Simulation summary

DFT-HSE06 gives V_O + H near the interface of a-HfO2 on a-In2O3 (2.4 Å into the amorphous In2O3 from interface 1) (remark: one site in one model; the passivant doesn't stay bonded at the defect) a total spin moment in charge state +3 of 0.00 μB, a nearest-neighbour distance of the H atom (H–O), q = +3 of 0.967 Å and a q_IAO(H), charge state +3 of 0.39 e.
transition-state theory on rev-vdW-DF2//r2SCAN+rVV10 (no better than guessing on published processes) predicts that the initial uptake of tetrakis(dimethylamido)zirconium with no inhibitor on pair of bare Mo(110) and, as its reference, amorphous SiO2 with 4.1 OH/nm² (precursor at 10 Pa) (remark: this method missed its lab check on sticking probabilities; first steps on ideal surfaces, not a film's selectivity; one patch of a glass that a learned potential made; the slab has a lower form; this approach missed its lab check on selectivity; uptake on Mo(110) may be too high; uptake on SiO2 may be too high) has a log10[uptake rate on Mo(110) / uptake rate on SiO2] at 150 °C of 0.0, a log10[uptake rate on Mo(110) / uptake rate on SiO2] at 250 °C of 0.0 and a log10[uptake rate on Mo(110) / uptake rate on SiO2] at 350 °C of 0.0.
DFT-PBEsol gives Rh_2 cluster on monolayer WS2 (unreacted with the surface) (remark: the same calculation in r2SCAN+rVV10 missed its lab check) an energy of the heaped or upright form less the flat-lying form of 1.90 eV.
HSE06 + Boltzmann transport with a constant relaxation time predicts that hexagonal Laves phase Be2W (r2SCAN structure) (remark: the same calculation in r2SCAN missed its lab check on Hall coefficients for a constant mean free path; the mean Hall coefficient's sign depends on the scattering that is assumed) has an initial slope dρ_H/dB of the ordinary Hall resistivity for B ∥ a at 295 K (negative if electron-like) of 1.28 ×10⁻¹⁰ m³/C, a weak-field ordinary Hall constant at 295 K for a c-axis field (positive if hole-like) of 0.938 ×10⁻¹⁰ m³/C and an ordinary ⟨R_H⟩ (295 K, B → 0, orientation average) of 1.17 ×10⁻¹⁰ m³/C.
DFT-r2SCAN gives an O atom (bonded to 3 In and 1 Ga; 3.63 Å from the defect) at interstitial H (charge -1; as a hydroxyl; nearest metals Zn at 2.3 Å, Ga at 2.4 Å, In at 2.6 Å, In at 2.6 Å and In at 2.9 Å) in non-crystalline In–Ga–Zn oxide with [In]:[Ga]:[Zn] = 10:1:1 (remark: not checked against measurements; a learned potential made the glass; it may ionize in a larger cell; metals trap two of the electrons, and in HSE06 such forms are almost never as stable as charge +1; includes a lasting rearrangement of the glass; without the cell's charged background, about 0.2 eV higher per unit of positive charge; with the core hole its sign may differ) an initial-state O 1s core-level shift (CLS) from the mean O binding energy in the defect-free film of 0.18 eV and an initial-state O 1s core-level binding energy shift relative to the same atom in the defect-free structure of 0.40 eV.
PBE0-D3(BJ)/SMD//B3LYP-D4 with 12 explicit outer waters predicts that the aqueous half-reaction [Cu(C2H3N3)(H2O)5]²⁺ + e⁻ ⇌ [Cu(C2H3N3)(H2O)2]⁺ + 3 H2O (ligand, in any protonation state: 1,2,3-triazole) (remark: the method's mean absolute error on like measurements is 0.19 V) has a standard reduction potential vs. SHE of 0.52 V.
LAK on r2SCAN geometries predicts that a Ga atom (bonded to 4 O; 2.84 Å from the defect) at interstitial H (charge -1; as H on metal; nearest metals Zn at 1.7 Å, Zn at 1.7 Å, Ga at 2.8 Å, Ga at 3.0 Å and Ga at 3.4 Å) in non-crystalline In–Ga–Zn oxide with [In]:[Ga]:[Zn] = 1:3:2 (remark: such values missed their lab check; a learned potential made the glass; usually not the lowest form at this charge) has a ⁷¹Ga NMR quadrupolar coupling parameter C_Q of -17.0 MHz.
r2SCAN-D4/SMD//B3LYP-D4 with no outer waters predicts that the aqueous conversion of [Al(C3H2O4)(H2O)4]⁺ (octahedral, singlet, ligand bound by 2 carboxyl O) to [Al(C3H3O4)(OH)(H2O)4]⁺ (octahedral, singlet, ligand bound by 1 carboxyl O, protonated at carboxyl O) (balanced by liquid water; ligand, in any protonation state: malonate) (remark: not checked against measurements) has a standard Gibbs free energy change at 25 °C of 29.5 kJ/mol.